First-principles data

r²SCAN+rVV10 gives Al(NO₃)₂F (space group No. 2) a magnetic moment of 0.00 μB per atom.
r²SCAN+rVV10 gives Te2SeO9 (space group P-3c1) a magnetic moment of 0.00 μB per atom.
r²SCAN+rVV10 gives Ag₂MnV₃S₈ (space group No. 160) a magnetic moment of 0.57 μB per atom.
DFT (r2SCAN) predicts that CuAl₃O₆ (space group No. 148) has a magnetic moment of 0.00 μB per atom.
r²SCAN+rVV10 predicts that CrRuTe3 (space group C2/m) (remark: the magnetic order is undecided) has a magnetic moment of 0.50 μB per atom.
DFT (r2SCAN) predicts that cubic BaCrO₃ has a magnetic moment of 0.00 μB per atom.
DFT-PBEsol gives WMoFe2 (space group R3m) (remark: the magnetic order is undecided) a magnetic moment of 0.00 μB per atom.
DFT (r2SCAN) gives Ni₂NbSi (space group No. 194) a magnetic moment of 0.32 μB per atom.
r²SCAN+rVV10 gives In2V2Te5 (space group P-3m1) (remark: the magnetic order is undecided) a magnetic moment of 0.00 μB per atom.
DFT (r2SCAN) predicts that BaTaAg (space group No. 115) has a magnetic moment of 0.00 μB per atom.
DFT (r2SCAN) predicts that YThAu₂AlSn (space group No. 115) has a magnetic moment of 0.00 μB per atom.
r²SCAN+U predicts that InTiO₃ (space group No. 12) has a magnetic moment of 0.00 μB per atom.
DFT (r2SCAN) predicts that PdTaBO6 (space group P2/c) has a magnetic moment of 0.00 μB per atom.
DFT (r2SCAN) predicts that Mn4AlSnGe (space group Cm) has a magnetic moment of 0.00 μB per atom.
r²SCAN+rVV10 predicts that In₂S₃ (space group No. 70) has a magnetic moment of 0.00 μB per atom.
DFT (r2SCAN) predicts that LaMoGa (space group No. 74) has a magnetic moment of 0.00 μB per atom.
DFT (r2SCAN) predicts that FeAl₂B₂ (space group No. 127) (remark: the magnetic order is undecided) has a magnetic moment of 0.00 μB per atom.
DFT (r2SCAN) gives Ba₃Zn₂Sc₂P₂O₅ (space group No. 139) a magnetic moment of 0.00 μB per atom.
r²SCAN+U gives LaMnSnO5 (space group P31m) a magnetic moment of 0.00 μB per atom.
r²SCAN+rVV10 predicts that HgAsO₃ (space group No. 162) has a magnetic moment of 0.00 μB per atom.
DFT (r2SCAN) gives Be3In2O4 (space group I-42m) a magnetic moment of 0.00 μB per atom.
hybrid DFT (HSE06) gives pyrochlore Cd₂Os₂O₇ a magnetic moment of 0.00 μB per atom.
r²SCAN+U gives CoO (space group No. 194) a magnetic moment of 0.00 μB per atom.
r²SCAN+rVV10 predicts that CaY₂OTe₃ (space group No. 44) has a magnetic moment of 0.00 μB per atom.
DFT (r2SCAN) gives Sc₂InN₂ (space group No. 129) a magnetic moment of 0.00 μB per atom.
DFT (r2SCAN) gives Li₄CuTiSi₂O₉ (space group No. 99) a magnetic moment of 0.00 μB per atom.
r²SCAN+rVV10 predicts that Co2NbTe6 (space group P63/mmc) (remark: the magnetic order is undecided) has a magnetic moment of 0.00 μB per atom.
DFT (r2SCAN) gives Zr₂WMn₂Fe (space group No. 63) a magnetic moment of 0.00 μB per atom.
DFT (r2SCAN) gives Co₇H (space group No. 166) a magnetic moment of 0.00 μB per atom.
DFT (r2SCAN) predicts that LaF (space group No. 84) (remark: the magnetic order is undecided) has a magnetic moment of 0.06 μB per atom.
DFT (r2SCAN) predicts that Cr4InGeC2 (space group P63/mmc) has a magnetic moment of 0.02 μB per atom.
DFT (r2SCAN) predicts that MnAlO₃ (space group No. 62) has a magnetic moment of 0.00 μB per atom.